First-principles data

formula & space group & system & method & remark & result \\
\hline
tetragonal pentavanadium trisilicide & - & - & r2SCAN+rVV10//rev-vdW-DF2 & - & harmonic formation enthalpy at 298 K -0.634 eV/atom \\
AlMe3 adsorbed on bare amorphous Al2O3 & - & molecularly adsorbed at 0.90 per nm² & rev-vdW-DF2//r2SCAN+rVV10 & not checked against measurements; one small patch, and a learned potential made the glass; at best metastable, as a reacted form is lower in r2SCAN+rVV10 & energy of adsorption from one-half of an isolated hexamethyldialuminum molecule -1.89 eV \\
amorphous InGaZnO4 & - & O atom (bonded to 3 In and 1 Ga; 2.95 Å from the defect) at an O vacancy (charge +2; the missing O was bonded to 2 In, 1 Ga and 1 Zn; nearest metals Ga at 2.2 Å, Zn at 2.4 Å, In at 2.4 Å, In at 3.0 Å and Zn at 3.4 Å) & HSE06 on r2SCAN geometries & such values missed their lab check; a learned potential made the glass & NQCC C_Q for ¹⁷O 2.73 MHz \\
titanium trialuminide (TiAl3) & I4/mmm, No. 139 & lithium atom occupying a titanium lattice site, chemical potentials bounded by the elemental phases or spontaneous vacancy formation, competing compounds not considered & RPBE on r2SCAN geometries & not checked against measurements & defect formation energy of dissolved Li, Ti-rich chemical potentials, bulk Li reference 1.47 eV; defect formation energy of dissolved Li, Al-rich chemical potentials, bulk Li reference -0.08 eV \\
diamond-cubic germanium & Fd-3m, No. 227 & nitrogen-vacancy complex, spin magnetic moments of 1 and 0 μB in charge states -2 and -3, respectively & HSE06 & depends on the cell's size; such energies were too low in their lab check & vertical absorption energy for exciting an electron from the defect at charge -3 to the conduction band 0.24 eV; vertical photoluminescence energy for hole capture at charge -3 0.56 eV; vertical absorption energy for exciting a valence band electron to the defect at charge -2 0.75 eV \\
unpassivated clean InAs(110) surface & - & reaction Al(CH3)3(g) → Al(CH3)2* + CH3* (dissociative adsorption; Al(CH3)2 goes to the As atom and CH3 to the In atom) at two bonded surface atoms (bare In and bare As), cell cross-section 1.57 nm² parallel to the surface & transition-state theory on rev-vdW-DF2//r2SCAN+rVV10 & r2SCAN+rVV10 missed its lab check on barriers & log₁₀ of the rate of crossing the barrier from the gas, per free site, in s⁻¹, at p = 1 Torr and T = 400 °C 2.7; log₁₀ of the rate of crossing the barrier from the gas, per free site, in s⁻¹, at p = 1 Torr and T = 550 °C 2.3; log₁₀ of the rate of crossing the barrier from the gas, per free site, in s⁻¹, at p = 1 Torr and T = 700 °C 2.0; log10 of the surface reaction rate constant in s⁻¹, starting from the adsorbed state, at 400 °C 8.8; log10 of the surface reaction rate constant in s⁻¹, starting from the adsorbed state, at 550 °C 9.6; log10 of the surface reaction rate constant in s⁻¹, starting from the adsorbed state, at 700 °C 10.1 \\
aqueous [Co(C2H5O7P2)(H2O)4]⁻ ion & - & octahedral, quartet, ligand bound by 2 phosphoryl O, protonated at alcohol O and phosphoryl O; ligand, in any protonation state: 1-hydroxyethane-1,1-diphosphonate & B3LYP-D4/C-PCM with no outer waters & - & O-H bond distance (most positive H) 0.971 angstrom; ZPVE 512.1 kJ/mol; number of atoms coordinated to Co 6 \\
O at the Rh/TiN coincidence phase boundary with (111) planes facing each other and Ti-terminated TiN & - & interfacial solute density of one atom per 1.00 nm², 16:13 surface cells in coincidence at 13.9°, TiN side strained by -0.4% and -0.4% & r2SCAN & not checked against measurements; an idealized interface, with no sites tried inside the TiN; the conductor would break within itself first & free surface segregation energy, bulk Rh interstitial site → Rh fracture surface (negative when surface-bound) -3.22 eV \\